Relaxed structures from a DFT study of these cases:
- MoCl5 adsorbed on a full inhibitor layer of ethanol (bound by EtOH → C2H5O* + H*; 5.1 per nm²) on bare C54-TiSi2(001)
- the reaction MoCl5 → MoCl4* + Cl* at a full inhibitor layer of ethanol (bound by EtOH → C2H5O* + H*; 5.1 per nm²) on bare C54-TiSi2(001)
- the reaction [C2H5O]* + MoCl5 → Cl* + [C2H5O]MoCl4 at a full inhibitor layer of ethanol (bound by EtOH → C2H5O* + H*; 5.1 per nm²) on bare C54-TiSi2(001)
- MoCl5 adsorbed on a full inhibitor layer of ethanol (bound by EtOH → C2H5O* + H*; 5.1 per nm²), less one molecule per cell, on bare C54-TiSi2(001)
- the reaction [C2H5O]* + MoCl5 → Cl* + [C2H5O]MoCl4* at a full inhibitor layer of ethanol (bound by EtOH → C2H5O* + H*; 5.1 per nm²), less one molecule per cell, on bare C54-TiSi2(001)
- the reaction MoCl5 → MoCl4* + Cl* at a full inhibitor layer of ethanol (bound by EtOH → C2H5O* + H*; 5.1 per nm²), less one molecule per cell, on bare C54-TiSi2(001)

They can include metastable forms and reference structures, such as a clean host or a free molecule. Learned potentials proposed many of the starting structures, and made any amorphous part.

A slab (C14Cl5H42MoO7Si64Ti32, net moment 2 μB), relaxed in r2SCAN+rVV10 with the first 48 atoms held:
165
Lattice="12.5473 0 0 -1.763 12.492 0 0 0 25" pbc="T T F"
Si 4.962 0.254 6
Ti 2.242 0.781 6
Si 12.07 1.307 6
Si 9.447 1.816 6
Ti 6.727 2.342 6
Si 4.008 2.869 6
Si 1.384 3.377 6
Ti 11.212 3.904 6
Si 8.493 4.43 6
Si 5.869 4.939 6
Ti 3.15 5.465 6
Si 0.43 5.992 6
Si 10.354 6.5 6
Ti 7.634 7.027 6
Si 4.915 7.553 6
Si 2.292 8.062 6
Ti -0.428 8.588 6
Si 9.4 9.115 6
Si 6.776 9.623 6
Ti 4.057 10.15 6
Si 1.338 10.676 6
Si -1.286 11.184 6
Ti 8.542 11.711 6
Si 5.822 12.238 6
Ti 0 0 8.127
Si 9.828 0.527 8.127
Si 7.204 1.035 8.127
Ti 4.485 1.562 8.127
Si 1.765 2.088 8.127
Si 11.689 2.596 8.127
Ti 8.97 3.123 8.127
Si 6.25 3.65 8.127
Si 3.627 4.158 8.127
Ti 0.907 4.684 8.127
Si 10.735 5.211 8.127
Si 8.112 5.719 8.127
Ti 5.392 6.246 8.127
Si 2.673 6.773 8.127
Si 0.049 7.281 8.127
Ti 9.877 7.808 8.127
Si 7.158 8.334 8.127
Si 4.534 8.842 8.127
Ti 1.815 9.369 8.127
Si -0.905 9.896 8.127
Si 9.019 10.404 8.127
Ti 6.299 10.931 8.127
Si 3.58 11.457 8.127
Si 0.956 11.965 8.127
Si 0.91 8.317 10.246
Ti 8.107 9.349 10.245
Ti 4.529 12.481 10.234
Si 3.582 0.531 10.327
Si 0.922 1.046 10.291
Ti 10.763 1.552 10.287
Si 8.037 2.05 10.278
Si 5.385 2.59 10.314
Ti 2.673 3.142 10.322
Si -0.05 3.665 10.274
Si 9.919 4.173 10.251
Si 4.492 5.177 10.254
Si 1.831 5.719 10.289
Ti -0.883 6.267 10.315
Si 8.945 6.74 10.27
Si 6.301 7.285 10.262
Ti 3.611 7.806 10.284
Si 10.809 8.856 10.279
Si 5.409 9.874 10.28
Si 2.731 10.432 10.257
Ti 0.026 10.955 10.335
Si 9.858 11.421 10.255
Si 7.235 11.959 10.253
Ti 7.201 4.632 10.366
Si 11.317 0.14 12.295
Si 6.042 1.334 12.337
Si -0.353 4.875 12.326
Si 6.685 6.129 12.316
Si 4.081 6.333 12.3
Si 8.624 7.982 12.309
Si 3.089 9.24 12.303
Si 0.42 9.451 12.289
Si 7.6 10.734 12.301
Si 5.031 11.119 12.31
Si 2.914 1.725 12.37
Si 10.283 2.94 12.378
Si 2.19 4.466 12.532
Si 11.206 7.574 12.529
Ti 8.612 0.726 12.599
Ti 0.28 2.291 12.551
Si 7.743 3.254 12.56
Ti 4.936 3.886 12.611
Ti 9.407 5.467 12.596
Ti 1.46 7.072 12.601
Ti 5.838 8.588 12.616
Ti 10.265 10.094 12.605
Ti 2.385 11.701 12.648
Si -0.445 12.286 12.562
H 5.251 0.68 13.492
H 3.747 2.268 13.519
H 11.2 2.452 13.599
H 7.647 3.554 14.022
H 2.388 4.194 13.994
H 11.337 7.21 13.98
H -0.373 11.859 13.99
O 8.81 0.911 14.374
O 5.188 3.946 14.373
O 9.197 5.709 14.37
O 1.587 7.148 14.377
O 5.744 8.629 14.404
O 10.254 10.219 14.387
O 2.083 11.562 14.411
Cl 0.899 2.05 14.976
H 8.061 7.175 15.203
H 9.373 2.651 15.289
C 8.972 6.603 15.434
H 4.108 10.501 15.389
C 9.277 1.58 15.523
Cl -0.607 4.89 15.517
H 5.915 6.259 15.479
H 9.805 7.321 15.457
H 0.397 9.254 15.464
H 5.769 11.094 15.48
H 10.485 11.881 15.545
H 4.009 1.476 15.625
H 8.078 11.16 15.569
H 10.281 1.203 15.749
H 6.673 3.91 15.747
C 5.601 4.145 15.692
C 1.733 7.583 15.702
C 10.199 10.826 15.652
H 2.653 8.18 15.764
C 5.56 8.962 15.755
C 1.805 11.868 15.752
H 0.721 12.022 15.846
C 5.061 10.381 15.906
H 4.279 5.81 15.988
H 5.397 0.464 16.083
C 5.34 5.576 16.107
H -0.367 7.798 16.136
C 0.538 8.406 16.14
C 4.322 0.606 16.206
H 4.845 8.255 16.19
C 8.809 10.703 16.24
H 5.069 3.44 16.338
H 1.855 6.704 16.347
H 6.514 8.82 16.277
H 10.939 10.342 16.301
H 8.549 9.652 16.38
H 2.072 10.996 16.363
H 7.345 1.737 16.456
C 8.348 1.383 16.7
H 8.062 5.138 16.731
C 8.839 5.901 16.769
H 8.286 0.33 16.981
Mo 0.385 3.51 16.997
H 4.92 10.62 16.963
H 9.776 5.435 17.07
H 5.618 5.732 17.151
H 0.698 8.783 17.152
H 8.762 11.209 17.207
H 4.111 0.809 17.258
Cl 2.605 3.736 17.316
H 8.562 6.63 17.536
H 8.718 1.948 17.557
Cl 11.936 1.68 17.898
Cl -0.17 4.881 18.775

A slab (C14H42O7Si64Ti32), relaxed in r2SCAN+rVV10 with the first 48 atoms held:
159
Lattice="12.5473 0 0 -1.763 12.492 0 0 0 25" pbc="T T F"
Si 4.962 0.254 6
Ti 2.242 0.781 6
Si 12.07 1.307 6
Si 9.447 1.816 6
Ti 6.727 2.342 6
Si 4.008 2.869 6
Si 1.384 3.377 6
Ti 11.212 3.904 6
Si 8.493 4.43 6
Si 5.869 4.939 6
Ti 3.15 5.465 6
Si 0.43 5.992 6
Si 10.354 6.5 6
Ti 7.634 7.027 6
Si 4.915 7.553 6
Si 2.292 8.062 6
Ti -0.428 8.588 6
Si 9.4 9.115 6
Si 6.776 9.623 6
Ti 4.057 10.15 6
Si 1.338 10.676 6
Si -1.286 11.184 6
Ti 8.542 11.711 6
Si 5.822 12.238 6
Ti 0 0 8.127
Si 9.828 0.527 8.127
Si 7.204 1.035 8.127
Ti 4.485 1.562 8.127
Si 1.765 2.088 8.127
Si 11.689 2.596 8.127
Ti 8.97 3.123 8.127
Si 6.25 3.65 8.127
Si 3.627 4.158 8.127
Ti 0.907 4.684 8.127
Si 10.735 5.211 8.127
Si 8.112 5.719 8.127
Ti 5.392 6.246 8.127
Si 2.673 6.773 8.127
Si 0.049 7.281 8.127
Ti 9.877 7.808 8.127
Si 7.158 8.334 8.127
Si 4.534 8.842 8.127
Ti 1.815 9.369 8.127
Si -0.905 9.896 8.127
Si 9.019 10.404 8.127
Ti 6.299 10.931 8.127
Si 3.58 11.457 8.127
Si 0.956 11.965 8.127
Si -0.051 3.705 10.244
Ti 4.524 12.489 10.238
Si 3.599 0.513 10.313
Si 0.936 1.037 10.26
Ti 10.77 1.562 10.296
Si 8.04 2.05 10.291
Si 5.389 2.601 10.328
Ti 2.675 3.129 10.278
Si 9.904 4.163 10.261
Si 4.482 5.17 10.275
Si 1.83 5.712 10.277
Ti 11.641 6.291 10.29
Si 8.939 6.748 10.271
Si 6.29 7.287 10.267
Ti 3.605 7.801 10.296
Si 0.914 8.301 10.254
Si 10.807 8.873 10.276
Ti 8.105 9.353 10.251
Si 5.405 9.885 10.29
Si 2.728 10.431 10.261
Si 9.846 11.431 10.257
Si 7.232 11.966 10.262
Ti 7.198 4.634 10.375
Ti 0.024 10.962 10.366
Si 11.354 0.168 12.303
Si 2.92 1.717 12.346
Si -0.402 4.934 12.28
Si 6.735 6.151 12.324
Si 4.15 6.377 12.324
Si 8.641 7.991 12.327
Si 3.092 9.237 12.312
Si 0.438 9.43 12.302
Si 7.607 10.736 12.306
Si 5.036 11.14 12.323
Si 6.044 1.337 12.35
Ti 0.362 2.365 12.386
Si 10.331 2.932 12.416
Si 2.123 4.383 12.43
Si 11.208 7.588 12.532
Ti 8.626 0.723 12.626
Si 7.754 3.245 12.581
Ti 4.832 3.892 12.647
Ti 9.427 5.458 12.573
Ti 1.454 7.013 12.616
Ti 5.838 8.602 12.626
Ti 10.272 10.107 12.598
Ti 2.382 11.707 12.648
Si -0.467 12.336 12.634
H 5.228 0.686 13.493
H 3.749 2.354 13.471
H 11.396 2.448 13.618
H 1.589 3.283 13.597
H 7.607 3.545 14.042
H 11.37 7.192 13.974
H -0.366 11.976 14.081
O 8.837 0.884 14.416
O 5.109 3.979 14.42
O 9.316 5.614 14.369
O 1.61 7.185 14.404
O 5.747 8.654 14.421
O 10.296 10.235 14.397
O 2.085 11.549 14.425
H 9.388 2.643 15.295
H 4.122 10.579 15.343
H 5.849 6.309 15.431
H 2.481 8.754 15.372
H 0.014 9.145 15.353
C 9.149 6.386 15.52
H 8.12 6.773 15.539
H 9.822 7.256 15.46
H 5.794 11.117 15.507
H 8.011 11.071 15.475
H 10.343 11.957 15.482
H 3.964 1.501 15.572
C 9.257 1.583 15.557
C 1.783 7.927 15.577
C 10.145 10.883 15.624
C 5.538 4.206 15.725
C 1.799 11.882 15.749
H 6.608 3.958 15.782
C 5.507 8.988 15.759
H 0.71 12.007 15.846
H 10.241 1.198 15.858
C 5.048 10.424 15.899
H 5.361 0.534 16.068
C 5.312 5.65 16.114
H 4.25 5.897 16.051
C 0.467 8.478 16.091
C 4.281 0.653 16.181
H 4.744 8.308 16.156
C 8.749 10.667 16.171
H 2.246 7.279 16.334
H -0.235 7.668 16.302
H 6.427 8.814 16.332
H 8.559 9.601 16.303
H 10.899 10.498 16.324
H 7.28 1.808 16.369
H 5.003 3.527 16.403
H 2.089 11.038 16.39
C 8.257 1.441 16.686
H 10.463 5.181 16.725
H 8.755 4.723 16.838
C 9.442 5.569 16.763
H 8.153 0.399 16.988
H 0.636 9.044 17.012
H 4.869 10.661 16.952
H 5.661 5.835 17.133
H 8.63 11.168 17.136
H 4.061 0.873 17.229
H 8.583 2.024 17.551
H 9.335 6.185 17.658

A slab (C14Cl5H42MoO7Si64Ti32, net moment 1.2 μB), relaxed in r2SCAN+rVV10 with the first 48 atoms held:
165
Lattice="12.5473 0 0 -1.763 12.492 0 0 0 25" pbc="T T F"
Si 4.962 0.254 6
Ti 2.242 0.781 6
Si 12.07 1.307 6
Si 9.447 1.816 6
Ti 6.727 2.342 6
Si 4.008 2.869 6
Si 1.384 3.377 6
Ti 11.212 3.904 6
Si 8.493 4.43 6
Si 5.869 4.939 6
Ti 3.15 5.465 6
Si 0.43 5.992 6
Si 10.354 6.5 6
Ti 7.634 7.027 6
Si 4.915 7.553 6
Si 2.292 8.062 6
Ti -0.428 8.588 6
Si 9.4 9.115 6
Si 6.776 9.623 6
Ti 4.057 10.15 6
Si 1.338 10.676 6
Si -1.286 11.184 6
Ti 8.542 11.711 6
Si 5.822 12.238 6
Ti 0 0 8.127
Si 9.828 0.527 8.127
Si 7.204 1.035 8.127
Ti 4.485 1.562 8.127
Si 1.765 2.088 8.127
Si 11.689 2.596 8.127
Ti 8.97 3.123 8.127
Si 6.25 3.65 8.127
Si 3.627 4.158 8.127
Ti 0.907 4.684 8.127
Si 10.735 5.211 8.127
Si 8.112 5.719 8.127
Ti 5.392 6.246 8.127
Si 2.673 6.773 8.127
Si 0.049 7.281 8.127
Ti 9.877 7.808 8.127
Si 7.158 8.334 8.127
Si 4.534 8.842 8.127
Ti 1.815 9.369 8.127
Si -0.905 9.896 8.127
Si 9.019 10.404 8.127
Ti 6.299 10.931 8.127
Si 3.58 11.457 8.127
Si 0.956 11.965 8.127
Si 9.916 4.207 10.248
Si 4.495 5.163 10.235
Ti -0.86 6.263 10.247
Si 0.944 1.033 10.284
Ti 10.747 1.563 10.254
Si 8.031 2.058 10.267
Si 5.347 2.6 10.3
Ti 2.665 3.145 10.281
Si -0.05 3.643 10.266
Ti 7.197 4.643 10.335
Si 1.834 5.729 10.277
Si 8.981 6.742 10.264
Si 6.312 7.279 10.253
Ti 3.611 7.806 10.26
Si 0.848 8.365 10.298
Si 10.808 8.88 10.303
Ti 8.081 9.377 10.307
Si 5.382 9.872 10.282
Si 2.736 10.442 10.304
Ti 0.032 10.933 10.275
Si 9.869 11.395 10.299
Si 7.265 11.947 10.273
Ti 4.551 12.432 10.319
Si 3.59 0.519 10.353
Si 11.222 0.16 12.265
Si 6.048 1.446 12.276
Si 2.889 1.766 12.334
Si 10.246 2.924 12.345
Si -0.381 4.877 12.293
Si 6.676 6.089 12.293
Si 4.01 6.315 12.255
Si 8.596 7.948 12.279
Si 3.149 9.218 12.306
Si 11.293 7.589 12.378
Si 7.718 3.306 12.541
Si 2.143 4.456 12.475
Si 0.582 9.605 12.482
Si 7.557 10.717 12.518
Si 5.074 11.068 12.522
Si -0.479 12.222 12.481
Ti 8.606 0.788 12.602
Ti 0.269 2.253 12.587
Ti 4.874 3.891 12.622
Ti 9.551 5.55 12.645
Ti 1.39 7.02 12.616
Ti 5.796 8.491 12.6
Ti 2.331 11.783 12.716
Ti 10.355 10.077 12.776
H 5.033 0.893 13.288
H 3.757 2.449 13.407
H 11.089 2.475 13.58
H 10.873 6.629 13.551
H 2.391 4.133 13.914
O 8.438 10.177 13.914
H 7.568 3.616 13.985
O 4.35 11.55 13.989
H 10.859 11.387 14.059
O 8.735 1.116 14.377
O 5.13 3.962 14.403
O 9.068 5.504 14.375
O 1.29 6.862 14.377
O 5.517 8.209 14.37
Mo -0.073 10.887 14.618
Cl 0.609 2.109 14.838
Cl 3.354 0.139 14.874
Cl 11.001 8.953 14.932
H 4.739 6.428 15.007
H 9.461 2.875 15.125
H 3.672 7.838 15.17
H 5.702 10.592 15.198
C 8.341 10.812 15.23
H 7.569 11.575 15.158
H 7.989 6.943 15.324
C 4.708 7.492 15.287
C 4.686 10.978 15.279
H -0.562 5.19 15.396
H 9.292 11.302 15.44
C 8.974 1.959 15.487
C 8.391 5.94 15.522
H 4.01 10.144 15.456
H 5.411 2.317 15.585
C 5.159 3.381 15.684
H 1.027 4.461 15.656
H 7.535 5.268 15.681
C 1.019 6.617 15.74
H 8.002 2.255 15.9
H 3.038 3.027 15.869
Cl 1.609 9.669 15.852
C 0.372 5.272 15.957
H 7.134 9.214 16
H 6.915 0.407 16.124
H 0.385 7.428 16.1
H 10.805 1.015 16.159
H 5.967 3.861 16.253
H 1.969 6.689 16.283
C 8.01 9.791 16.288
C 3.835 3.548 16.4
C 4.589 12.001 16.381
H 3.571 4.606 16.478
H 8.844 9.115 16.464
C 9.832 1.31 16.552
H 10.139 6.63 16.577
H 3.555 12.267 16.592
C 9.3 5.95 16.732
C 5.145 7.659 16.727
Cl -1.01 11.696 16.663
H 9.694 4.951 16.926
H 6.165 7.304 16.88
H 9.341 0.439 16.989
H 0.14 5.151 17.018
H 5.083 8.7 17.047
H 7.795 10.313 17.225
H 5.021 11.576 17.291
H 10.002 2.035 17.352
H 3.901 3.13 17.407
H 4.481 7.074 17.367
H 8.745 6.282 17.613

A slab (C14H42O7Si64Ti32), relaxed in r2SCAN+rVV10 with the first 48 atoms held:
159
Lattice="12.5473 0 0 -1.763 12.492 0 0 0 25" pbc="T T F"
Si 4.962 0.254 6
Ti 2.242 0.781 6
Si 12.07 1.307 6
Si 9.447 1.816 6
Ti 6.727 2.342 6
Si 4.008 2.869 6
Si 1.384 3.377 6
Ti 11.212 3.904 6
Si 8.493 4.43 6
Si 5.869 4.939 6
Ti 3.15 5.465 6
Si 0.43 5.992 6
Si 10.354 6.5 6
Ti 7.634 7.027 6
Si 4.915 7.553 6
Si 2.292 8.062 6
Ti -0.428 8.588 6
Si 9.4 9.115 6
Si 6.776 9.623 6
Ti 4.057 10.15 6
Si 1.338 10.676 6
Si -1.286 11.184 6
Ti 8.542 11.711 6
Si 5.822 12.238 6
Ti 0 0 8.127
Si 9.828 0.527 8.127
Si 7.204 1.035 8.127
Ti 4.485 1.562 8.127
Si 1.765 2.088 8.127
Si 11.689 2.596 8.127
Ti 8.97 3.123 8.127
Si 6.25 3.65 8.127
Si 3.627 4.158 8.127
Ti 0.907 4.684 8.127
Si 10.735 5.211 8.127
Si 8.112 5.719 8.127
Ti 5.392 6.246 8.127
Si 2.673 6.773 8.127
Si 0.049 7.281 8.127
Ti 9.877 7.808 8.127
Si 7.158 8.334 8.127
Si 4.534 8.842 8.127
Ti 1.815 9.369 8.127
Si -0.905 9.896 8.127
Si 9.019 10.404 8.127
Ti 6.299 10.931 8.127
Si 3.58 11.457 8.127
Si 0.956 11.965 8.127
Si -0.03 3.691 10.239
Si 8.947 6.749 10.247
Ti 3.605 7.788 10.246
Si 3.603 0.526 10.308
Si 0.933 1.045 10.255
Ti 10.754 1.591 10.261
Si 8.048 2.054 10.291
Si 5.359 2.626 10.296
Ti 2.68 3.124 10.301
Si 9.907 4.17 10.258
Si 4.48 5.172 10.273
Si 1.827 5.708 10.277
Ti 11.643 6.301 10.314
Si 6.297 7.293 10.262
Si 0.899 8.316 10.283
Si 10.814 8.867 10.278
Ti 8.086 9.378 10.323
Si 5.395 9.865 10.285
Si 2.753 10.396 10.271
Ti 0.031 10.936 10.307
Si 9.832 11.471 10.264
Si 7.243 11.956 10.28
Ti 4.54 12.445 10.322
Ti 7.204 4.641 10.351
Si 11.238 0.247 12.274
Si 6.019 1.474 12.265
Si -0.415 4.895 12.271
Si 6.73 6.123 12.299
Si 4.126 6.409 12.305
Si 8.709 7.958 12.281
Si 3.154 9.17 12.286
Ti 0.351 2.332 12.396
Si 10.327 2.916 12.419
Si 2.093 4.388 12.416
Si 0.534 9.522 12.359
Ti 2.355 11.734 12.44
Si 2.907 1.718 12.455
Ti 10.351 10.185 12.458
Si 7.623 10.714 12.499
Si 5.032 11.07 12.502
Si -0.491 12.213 12.478
Ti 8.585 0.747 12.613
Si 7.789 3.305 12.564
Ti 4.815 3.939 12.643
Ti 9.457 5.471 12.553
Ti 1.44 6.969 12.607
Si 11.236 7.683 12.58
Ti 5.835 8.551 12.61
H 4.763 0.903 13.094
H 3.569 2.437 13.633
H 11.373 2.416 13.633
H 1.54 3.247 13.587
H -0.964 11.239 13.699
O 8.683 10.226 13.858
O 4.037 11.532 13.893
H 7.552 3.624 14.004
H 11.356 7.311 14.034
O 8.516 0.872 14.425
O 5.062 4.045 14.434
O 9.309 5.536 14.361
O 1.434 7.012 14.405
O 5.814 8.418 14.435
H 3.659 9.78 14.927
C 3.915 10.829 15.13
H 8.936 11.864 15.092
H 8.131 6.943 15.243
C 8.655 10.806 15.169
H 5.643 6.582 15.318
H -0.585 5.494 15.378
H 7.68 5.258 15.545
C 8.538 5.942 15.452
H 4.239 7.633 15.482
C 5.341 7.624 15.491
H 7.623 10.751 15.526
H 1.876 11.457 15.456
C 8.268 1.577 15.608
H 7.212 1.875 15.62
H 8.864 2.501 15.602
H 4.892 10.849 15.62
C 0.978 6.94 15.721
H 10.621 10.101 15.697
H 5.046 2.524 15.794
H 2.809 3.57 15.812
C 4.952 3.621 15.756
H 0.989 4.789 15.773
H 0.275 7.769 15.893
C 0.307 5.608 15.998
C 2.847 11.495 15.965
H 9.308 8.985 16.108
C 9.594 10.037 16.067
H 4.859 0.049 16.155
H 5.791 4.039 16.332
H 3.505 5.13 16.269
C 3.627 4.048 16.353
H 1.833 7.09 16.397
C 9.343 5.952 16.736
H 10.172 6.657 16.665
C 8.586 0.759 16.846
C 5.86 8.115 16.829
H 6.952 8.134 16.832
H 9.645 0.502 16.887
H 9.754 4.961 16.938
H 2.736 10.981 16.922
H 6.239 12.329 16.866
H 0.01 5.54 17.047
H 5.502 9.123 17.044
H 9.57 10.447 17.079
H 3.564 3.763 17.406
H 8.707 6.243 17.576
H 5.524 7.453 17.631
H 8.341 1.339 17.739

A slab (C14Cl5H42MoO7Si64Ti32, net moment 2.5 μB), relaxed in r2SCAN+rVV10 with the first 48 atoms held:
165
Lattice="12.5473 0 0 -1.763 12.492 0 0 0 25" pbc="T T F"
Si 4.962 0.254 6
Ti 2.242 0.781 6
Si 12.07 1.307 6
Si 9.447 1.816 6
Ti 6.727 2.342 6
Si 4.008 2.869 6
Si 1.384 3.377 6
Ti 11.212 3.904 6
Si 8.493 4.43 6
Si 5.869 4.939 6
Ti 3.15 5.465 6
Si 0.43 5.992 6
Si 10.354 6.5 6
Ti 7.634 7.027 6
Si 4.915 7.553 6
Si 2.292 8.062 6
Ti -0.428 8.588 6
Si 9.4 9.115 6
Si 6.776 9.623 6
Ti 4.057 10.15 6
Si 1.338 10.676 6
Si -1.286 11.184 6
Ti 8.542 11.711 6
Si 5.822 12.238 6
Ti 0 0 8.127
Si 9.828 0.527 8.127
Si 7.204 1.035 8.127
Ti 4.485 1.562 8.127
Si 1.765 2.088 8.127
Si 11.689 2.596 8.127
Ti 8.97 3.123 8.127
Si 6.25 3.65 8.127
Si 3.627 4.158 8.127
Ti 0.907 4.684 8.127
Si 10.735 5.211 8.127
Si 8.112 5.719 8.127
Ti 5.392 6.246 8.127
Si 2.673 6.773 8.127
Si 0.049 7.281 8.127
Ti 9.877 7.808 8.127
Si 7.158 8.334 8.127
Si 4.534 8.842 8.127
Ti 1.815 9.369 8.127
Si -0.905 9.896 8.127
Si 9.019 10.404 8.127
Ti 6.299 10.931 8.127
Si 3.58 11.457 8.127
Si 0.956 11.965 8.127
Si 8.942 6.745 10.243
Si 3.601 0.506 10.305
Si 0.951 1.021 10.286
Ti 10.773 1.56 10.277
Si 8.075 2.059 10.299
Si 5.371 2.613 10.267
Ti 2.674 3.122 10.256
Si -0.037 3.668 10.257
Si 9.884 4.186 10.251
Ti 7.171 4.66 10.312
Si 4.47 5.178 10.252
Si 1.808 5.731 10.262
Ti 11.639 6.288 10.31
Si 6.283 7.292 10.266
Ti 3.592 7.808 10.303
Si 0.871 8.351 10.288
Si 10.821 8.863 10.297
Ti 8.104 9.364 10.27
Si 5.414 9.864 10.261
Si 2.726 10.438 10.257
Si 9.874 11.443 10.278
Si 7.226 11.974 10.259
Ti 4.544 12.487 10.253
Ti 0.034 10.937 10.441
Si 11.254 0.133 12.344
Si 6.005 1.398 12.282
Si 2.975 1.731 12.337
Si 10.363 2.95 12.316
Si -0.371 4.921 12.292
Si 6.729 6.137 12.312
Si 4.135 6.357 12.301
Si 8.646 7.933 12.28
Si 2.98 9.242 12.306
Si 7.533 10.769 12.322
Si 4.983 11.034 12.293
Si 7.52 3.332 12.444
Si 2.234 4.428 12.362
Ti 0.458 2.434 12.566
Ti 4.872 3.897 12.607
Ti 9.42 5.453 12.581
Ti 1.451 6.96 12.628
Si 11.24 7.612 12.553
Ti 5.811 8.577 12.593
Si 0.434 9.446 12.558
Ti 10.213 10.098 12.598
Ti 2.45 11.788 12.636
Si -0.583 12.301 12.627
Ti 8.593 0.769 12.657
H 5.276 0.761 13.46
H 9.685 2.243 13.521
H 3.794 2.416 13.453
H 1.803 3.526 13.583
H 7.757 3.627 13.889
H 11.276 7.181 13.995
H -0.313 12.199 14.185
O 8.166 0.709 14.41
O 5.16 4.094 14.37
O 9.484 5.305 14.364
O 1.478 6.849 14.407
O 5.419 8.531 14.358
O 2.379 11.73 14.412
O 9.991 9.761 14.482
H 8.988 7.973 14.597
Cl -0.157 2.465 14.724
Cl 0.485 9.658 14.871
H 3.962 7.347 15.147
H 3.58 9.065 15.074
C 4.386 8.349 15.298
C 9.313 8.769 15.279
H 5.535 1.353 15.448
H 6.032 5.598 15.431
H 7.43 9.821 15.36
Mo -1.317 11.227 15.45
H -0.165 5.069 15.531
C 5.571 4.611 15.601
C 9.499 4.691 15.628
C 8.199 1.3 15.691
H 7.43 2.083 15.718
H 10.355 4.009 15.671
H 8.59 4.082 15.711
C 2.827 11.919 15.732
Cl 9.24 12.4 15.677
H 9.173 1.784 15.816
H 1.493 4.561 15.844
C 1.188 6.706 15.776
H 3.776 11.379 15.835
H 3.809 1.414 15.854
C 4.747 0.899 16.05
H 6.347 3.953 16.014
H 0.407 7.427 16.037
H 10.048 8.346 15.96
C 8.132 9.321 16.029
C 0.736 5.304 16.098
H 3.64 5.374 16.154
H 2.084 6.983 16.346
H 2.095 11.46 16.402
H 7.613 8.48 16.49
C 4.406 4.714 16.563
Cl 1.603 0.365 16.677
H 3.96 3.734 16.733
H 10.462 6.302 16.701
H 8.691 6.361 16.734
C 4.85 8.522 16.726
H 5.241 12.307 16.708
C 7.972 0.298 16.802
C 9.556 5.697 16.757
H 8.442 10.012 16.81
H 6.989 12.032 16.8
H 5.31 9.5 16.874
H 5.574 7.754 17.003
H 4.995 1.029 17.106
H 0.508 5.218 17.163
H 3.991 8.44 17.397
H 4.739 5.118 17.521
Cl 11.084 10.025 17.477
H 9.559 5.168 17.712
H 8.002 0.818 17.763
